DFT results

When cubic antiperovskite Ca₃SiO is calculated with r²SCAN, the shear modulus G is 56 GPa and the Young's modulus is 131 GPa.
When CaNb2N2 (space group P63/mmc) is calculated with r²SCAN, the formation energy is -1.11 eV atom⁻¹.
We ran r2SCAN+U on FeAsO₄ (space group I4̄, #82) and found that its mass density is 3.03 g cm⁻³. When FeAsO4 (monoclinic, P21/c) is measured, the density is 4.32 g/cm³ (single crystal, specific gravity).
We ran r²SCAN on Tl₂HgCl₄ (space group P4/mmm, #123) and found that its ion-clamped dielectric constant (r²SCAN) is 3.72.
When Ta₃Ni₄Si₄ (space group Immm, #71) is calculated with GGA-PBE, the mean atomic volume is 13.3 Å^3/atom.
When LiMn₃CrTe₅ (space group C2/m, #12) is calculated with r²SCAN, the mean atomic volume is 24.1 Å^3/atom.
We ran r²SCAN on CsIF (space group I4/mmm) and found that its formation energy is -1.94 eV atom⁻¹.
When (C₄H₆O₂)(Br₂) (space group P1̄, #2) (gap: HSE06, wavelength: 589, thickness: 500) is calculated with r2SCAN+D4 with independent particles and HSE06's gap, the high-frequency dielectric constant ε_∞ in the independent-particle approximation is 3.39.
When LiSCN (space group Pnma, #62) is calculated with GGA-PBE, the mass density is 1.64 g cm⁻³, the formation energy with respect to competing phases is 159 meV/atom and the E_coh per atom is 4.80 eV atom⁻¹.
When WMoCr2Rh6 (space group P21/m) is calculated with r²SCAN, the mean atomic volume is 13.9 Å^3/atom.
We ran r²SCAN on Y₃Al₂ (space group P4₂/mnm, #136) and found that its mean atomic volume is 26.1 Å^3/atom.
When Cs2AgTaS4 (space group C2) is calculated with HSEsol, the net magnetization is 0.00 μB/atom.